[r2SCAN] Ba3ThZr2O9 (P-3m1): mean atomic volume = 16.2 A^3/atom